First-principles data

We ran DD-PBE0 on HSE06 geometries on Ca on Al's site next to Ga on Al's site in wurtzite AlN (space group P63mc) (charge +1, spin 1, about C1 symmetry, nucleus: Al with 4 N at 1.85 to 1.90 Å, 1.9 Å from the atom with the most spin) and found that its ²⁷Al quadrupolar coupling constant is 6.41 MHz and its Voronoi spin population of the atom is -0.005 electrons.
When the point defect Nb_Al in alpha-Al2O3 (charge +1, spin 1/2, about C1 symmetry, nucleus: Al with 6 O at 1.85 to 1.98 Å, 3.59 Å from the atom with the most spin) is calculated with DD-PBE0 on HSE06 geometries, the ²⁷Al quadrupolar coupling constant is 1.78 MHz and the Voronoi spin population of the atom is 0.003 electrons.
When the B_N–Al_B center in hexagonal BN (at the measured lattice, charge +3, spin 1/2, about Cs symmetry, nucleus: Al with 3 N at 1.98 to 1.99 Å and 1 B at 2.13 Å, part of the defect, 2.13 Å from the atom with the most spin) is calculated with HSE06, the ²⁷Al quadrupolar coupling constant is 10.7 MHz, the asymmetry of the EFG tensor is 0.38, the Voronoi spin population of the atom is 0.111 electrons, the s-projected spin magnetization within the atom's PAW sphere is 0.019 electrons, the p-projected spin magnetization within the atom's PAW sphere is 0.017 electrons and the d-projected spin magnetization within the atom's PAW sphere is 0.018 electrons.